gaseous Se(OH)2, name: dihydroxoselenium; binary-encounter-Bethe (BEB) theory on Hartree-Fock orbitals with an ωB97M-V threshold (remark: not checked against measurements); electron-impact total ionization cross section (TICS) at 10 eV: 0.157 Å²; electron-impact total ionization cross section (TICS) at 12 eV: 0.548 Å²; electron-impact total ionization cross section (TICS) at 15 eV: 1.19 Å²; electron-impact total ionization cross section (TICS) at 20 eV: 2.53 Å²; electron-impact total ionization cross section (TICS) at 30 eV: 4.71 Å²; electron-impact total ionization cross section (TICS) at 50 eV: 6.62 Å²
gaseous HfCl3(NMe2), name: trichloro(dimethylamido)hafnium; binary-encounter-Bethe (BEB) theory on Hartree-Fock orbitals with an ωB97M-V threshold (remark: not checked against measurements; Hartree-Fock's electronic state may differ from DFT's); electron-impact total ionization cross section (TICS) at 10 eV: 0.125 Å²; electron-impact total ionization cross section (TICS) at 12 eV: 0.423 Å²; electron-impact total ionization cross section (TICS) at 15 eV: 2.10 Å²; electron-impact total ionization cross section (TICS) at 20 eV: 6.77 Å²; electron-impact total ionization cross section (TICS) at 30 eV: 13.3 Å²; electron-impact total ionization cross section (TICS) at 50 eV: 18.6 Å²
gaseous IrH3, name: iridium trihydride; binary-encounter-Bethe (BEB) theory on Hartree-Fock orbitals with an ωB97M-V threshold (remark: not checked against measurements; its ionization threshold is unsure; Hartree-Fock's electronic state may differ from DFT's; may be too high, from the shift of the highest orbital); electron-impact total ionization cross section (TICS) at 10 eV: 0.396 Å²; electron-impact total ionization cross section (TICS) at 12 eV: 1.13 Å²; electron-impact total ionization cross section (TICS) at 15 eV: 2.58 Å²; electron-impact total ionization cross section (TICS) at 20 eV: 4.81 Å²; electron-impact total ionization cross section (TICS) at 30 eV: 7.35 Å²; electron-impact total ionization cross section (TICS) at 50 eV: 8.98 Å²
gaseous Si2Me6, name: hexamethyldisilane; binary-encounter-Bethe (BEB) theory on Hartree-Fock orbitals with an ωB97M-V threshold (remark: not checked against measurements); electron-impact total ionization cross section (TICS) at 10 eV: 0.313 Å²; electron-impact total ionization cross section (TICS) at 12 eV: 0.927 Å²; electron-impact total ionization cross section (TICS) at 15 eV: 2.89 Å²; electron-impact total ionization cross section (TICS) at 20 eV: 8.76 Å²; electron-impact total ionization cross section (TICS) at 30 eV: 16.9 Å²; electron-impact total ionization cross section (TICS) at 50 eV: 23.2 Å²
gaseous CI, name: iodomethylidyne radical; binary-encounter-Bethe (BEB) theory on Hartree-Fock orbitals with an ωB97M-V threshold (remark: not checked against measurements); electron-impact total ionization cross section (TICS) at 10 eV: 0.147 Å²; electron-impact total ionization cross section (TICS) at 12 eV: 0.571 Å²; electron-impact total ionization cross section (TICS) at 15 eV: 1.85 Å²; electron-impact total ionization cross section (TICS) at 20 eV: 3.59 Å²; electron-impact total ionization cross section (TICS) at 30 eV: 5.62 Å²; electron-impact total ionization cross section (TICS) at 50 eV: 6.89 Å²
gaseous Ni(EtCp)(OH), name: (ethylcyclopentadienyl)(hydroxo)nickel; binary-encounter-Bethe (BEB) theory on Hartree-Fock orbitals with an ωB97M-V threshold (remark: not checked against measurements; its ionization threshold is unsure; Hartree-Fock's electronic state may differ from DFT's); electron-impact total ionization cross section (TICS) at 10 eV: 0.397 Å²; electron-impact total ionization cross section (TICS) at 12 eV: 1.06 Å²; electron-impact total ionization cross section (TICS) at 15 eV: 2.53 Å²; electron-impact total ionization cross section (TICS) at 20 eV: 6.22 Å²; electron-impact total ionization cross section (TICS) at 30 eV: 12.1 Å²; electron-impact total ionization cross section (TICS) at 50 eV: 17.5 Å²
gaseous PO, name: phosphorus monoxide; binary-encounter-Bethe (BEB) theory on Hartree-Fock orbitals with an ωB97M-V threshold (remark: not checked against measurements); electron-impact total ionization cross section (TICS) at 10 eV: 0.176 Å²; electron-impact total ionization cross section (TICS) at 12 eV: 0.389 Å²; electron-impact total ionization cross section (TICS) at 15 eV: 0.739 Å²; electron-impact total ionization cross section (TICS) at 20 eV: 1.68 Å²; electron-impact total ionization cross section (TICS) at 30 eV: 3.09 Å²; electron-impact total ionization cross section (TICS) at 50 eV: 4.23 Å²
gaseous RuI2(CO)3, name: tricarbonyldiiodoruthenium; binary-encounter-Bethe (BEB) theory on Hartree-Fock orbitals with an ωB97M-V threshold (remark: not checked against measurements; its ionization threshold is unsure; Hartree-Fock's electronic state may differ from DFT's); electron-impact total ionization cross section (TICS) at 10 eV: 0.468 Å²; electron-impact total ionization cross section (TICS) at 12 eV: 2.30 Å²; electron-impact total ionization cross section (TICS) at 15 eV: 5.25 Å²; electron-impact total ionization cross section (TICS) at 20 eV: 9.41 Å²; electron-impact total ionization cross section (TICS) at 30 eV: 15.7 Å²; electron-impact total ionization cross section (TICS) at 50 eV: 20.5 Å²
gaseous SiMeBr, name: bromo(methyl)silicon; binary-encounter-Bethe (BEB) theory on Hartree-Fock orbitals with an ωB97M-V threshold (remark: not checked against measurements); electron-impact total ionization cross section (TICS) at 10 eV: 0.280 Å²; electron-impact total ionization cross section (TICS) at 12 eV: 0.903 Å²; electron-impact total ionization cross section (TICS) at 15 eV: 2.46 Å²; electron-impact total ionization cross section (TICS) at 20 eV: 5.09 Å²; electron-impact total ionization cross section (TICS) at 30 eV: 8.31 Å²; electron-impact total ionization cross section (TICS) at 50 eV: 10.4 Å²
gaseous PtI, name: platinum monoiodide; binary-encounter-Bethe (BEB) theory on Hartree-Fock orbitals with an ωB97M-V threshold (remark: not checked against measurements; its ionization threshold is unsure; Hartree-Fock's electronic state may differ from DFT's); electron-impact total ionization cross section (TICS) at 10 eV: 0.650 Å²; electron-impact total ionization cross section (TICS) at 12 eV: 1.85 Å²; electron-impact total ionization cross section (TICS) at 15 eV: 4.01 Å²; electron-impact total ionization cross section (TICS) at 20 eV: 6.90 Å²; electron-impact total ionization cross section (TICS) at 30 eV: 10.1 Å²; electron-impact total ionization cross section (TICS) at 50 eV: 12.0 Å²
gaseous NiCl2(SMe2), name: dichloro(dimethyl sulfide)nickel; binary-encounter-Bethe (BEB) theory on Hartree-Fock orbitals with an ωB97M-V threshold (remark: not checked against measurements; its ionization threshold is unsure; Hartree-Fock's electronic state may differ from DFT's); electron-impact total ionization cross section (TICS) at 10 eV: 0.0293 Å²; electron-impact total ionization cross section (TICS) at 12 eV: 0.322 Å²; electron-impact total ionization cross section (TICS) at 15 eV: 2.31 Å²; electron-impact total ionization cross section (TICS) at 20 eV: 6.12 Å²; electron-impact total ionization cross section (TICS) at 30 eV: 11.6 Å²; electron-impact total ionization cross section (TICS) at 50 eV: 16.3 Å²
gaseous MnI(CO)3, name: tricarbonyliodomanganese; binary-encounter-Bethe (BEB) theory on Hartree-Fock orbitals with an ωB97M-V threshold (remark: not checked against measurements; its ionization threshold is unsure; Hartree-Fock's electronic state may differ from DFT's; a ground state's spin is unsure); electron-impact total ionization cross section (TICS) at 10 eV: 0.494 Å²; electron-impact total ionization cross section (TICS) at 12 eV: 1.66 Å²; electron-impact total ionization cross section (TICS) at 15 eV: 3.36 Å²; electron-impact total ionization cross section (TICS) at 20 eV: 5.83 Å²; electron-impact total ionization cross section (TICS) at 30 eV: 10.3 Å²; electron-impact total ionization cross section (TICS) at 50 eV: 14.1 Å²
gaseous B(vinyl)3, name: trivinylborane; binary-encounter-Bethe (BEB) theory on Hartree-Fock orbitals with an ωB97M-V threshold (remark: not checked against measurements); electron-impact total ionization cross section (TICS) at 10 eV: 0.0675 Å²; electron-impact total ionization cross section (TICS) at 12 eV: 0.798 Å²; electron-impact total ionization cross section (TICS) at 15 eV: 2.52 Å²; electron-impact total ionization cross section (TICS) at 20 eV: 5.92 Å²; electron-impact total ionization cross section (TICS) at 30 eV: 11.1 Å²; electron-impact total ionization cross section (TICS) at 50 eV: 15.4 Å²
gaseous SnMe3(SiCl3), name: trimethyl(trichlorosilyl)tin; binary-encounter-Bethe (BEB) theory on Hartree-Fock orbitals with an ωB97M-V threshold (remark: not checked against measurements); electron-impact total ionization cross section (TICS) at 10 eV: 0.113 Å²; electron-impact total ionization cross section (TICS) at 12 eV: 0.715 Å²; electron-impact total ionization cross section (TICS) at 15 eV: 2.85 Å²; electron-impact total ionization cross section (TICS) at 20 eV: 8.76 Å²; electron-impact total ionization cross section (TICS) at 30 eV: 16.8 Å²; electron-impact total ionization cross section (TICS) at 50 eV: 23.1 Å²
gaseous IrCl2Br2, name: dibromodichloroiridium; binary-encounter-Bethe (BEB) theory on Hartree-Fock orbitals with an ωB97M-V threshold (remark: not checked against measurements; its ionization threshold is unsure; Hartree-Fock's electronic state may differ from DFT's; a ground state's spin is unsure); electron-impact total ionization cross section (TICS) at 10 eV: 0.0354 Å²; electron-impact total ionization cross section (TICS) at 12 eV: 0.275 Å²; electron-impact total ionization cross section (TICS) at 15 eV: 2.23 Å²; electron-impact total ionization cross section (TICS) at 20 eV: 6.56 Å²; electron-impact total ionization cross section (TICS) at 30 eV: 12.3 Å²; electron-impact total ionization cross section (TICS) at 50 eV: 16.8 Å²
gaseous AsHMe2, name: dimethylarsine; binary-encounter-Bethe (BEB) theory on Hartree-Fock orbitals with an ωB97M-V threshold (remark: not checked against measurements); electron-impact total ionization cross section (TICS) at 10 eV: 0.228 Å²; electron-impact total ionization cross section (TICS) at 12 eV: 0.710 Å²; electron-impact total ionization cross section (TICS) at 15 eV: 1.86 Å²; electron-impact total ionization cross section (TICS) at 20 eV: 4.29 Å²; electron-impact total ionization cross section (TICS) at 30 eV: 7.61 Å²; electron-impact total ionization cross section (TICS) at 50 eV: 10.0 Å²